First-principles data

At the isotropic Eliashberg theory in r2SCAN level, yttrium dodecaboride [Fm3̄m, No. 225] shows an isotropic Migdal–Eliashberg critical temperature of 0.0 K. When it is measured, the superconducting temperature is 4.7 K.
At the r2SCAN meta-GGA level, TmB₂C [R3̄m, No. 166] shows a mean atomic volume of 10.9 Å³ per atom.
According to r2SCAN meta-GGA, La₂SnTe [P4/mmm, No. 123] has a bulk modulus K of 53 GPa.
According to r2SCAN+rVV10, Lu₂SbTe [R3̄m, No. 166] has a mean atomic volume of 27.4 Å³ per atom.